First-principles data

We ran r²SCANh on CaSn2Ru(SO4)6 (R3) and found that its computed bandgap is 1.6 eV. We ran DD-RSH-CAM with spin-orbit coupling on ScSbSe3 (C2/c) and found that its computed bandgap is 1.5 eV. We ran DD-r²SCANH with spin-orbit coupling on Na3Mg2TaO6 (C2/m) and found that its computed bandgap is 7.7 eV. When Fr3SbTe3 (Pnma) is calculated with HSE06, the computed bandgap is 2.2 eV. We ran HSE06 on ZnBe2S3 (Imm2) and found that its computed bandgap is 4.0 eV. When Ca2Pd3O8 (R-3m) is calculated with r²SCAN, the computed bandgap is 1.2 eV. When La3CmW6O24 (P1) is calculated with r²SCAN, the computed bandgap is 3.8 eV. We ran r²SCANh on BiCu15MgZn8Ge7S32 (P-4) and found that its computed bandgap is 1.3 eV. We ran r²SCANh on LiPbCu15Zn7Sn8S32 (P1) and found that its computed bandgap is 1.2 eV. In the lab, Gd2O3 (bixbyite, Ia-3) shows a band gap of 5.3 eV. We ran r²SCAN on gadolinium oxide (Cmce) and found that its computed bandgap is 4.3 eV. When Na2SrO2 (P-3m1) is calculated with HSE06, the computed bandgap is 4.3 eV. When 3R-MoS2 (R3m) is calculated with HSE06, the computed bandgap is 1.4 eV. When HgCd3O4 (I-42m) is calculated with r²SCANh, the computed bandgap is 0.2 eV. When strontium nitride fluoride (R-3m) is calculated with HSE06, the computed bandgap is 2.7 eV. We ran r²SCAN on Ni2CuZn4 (I4/mmm) and found that its computed bandgap is 0.0 eV. When Sr3B3N4SCl (Cmc21) is calculated with HSE06, the computed bandgap is 0.0 eV.